DFT results

Within HSE06+D3(BJ), V_O near the interface of amorphous HfO$_{2}$ deposited on monolayer MoS$_{2}$ (within a-HfO$_{2}$, 3.1 Å beyond interface 1, first shell of 3 Hf) (remark: one site in one model; one charge is only metastable; a lower structure may be missing; this method missed its lab check) is found to have an ε(+2/+1) − E$_{VBM}$ (monolayer MoS$_{2}$) of 2.13 eV, a transition level below conduction band of monolayer MoS2 (+2/+1) of -0.01 eV, a (+2/+1) charge transition level above the VBM of amorphous HfO$_{2}$ of 2.97 eV and a CTL (+2/+1) depth below the a-HfO$_{2}$ CBM of 2.58 eV. V_S near the interface of amorphous SiO$_{2}$ deposited on monolayer MoS$_{2}$ (d = 1.5 Å from interface 1 into ML MoS$_{2}$) was studied in TASK (remark: one site in one model; one charge is only metastable; a nearby site is lower; a lower state of another sort isn't counted; includes a wider rearrangement of the stack; a broken-symmetry spin state; the same calculation in HSE06 missed its lab check), where its ε(-1/-2) − E$_{VBM}$ (monolayer MoS$_{2}$) equals 2.14 eV.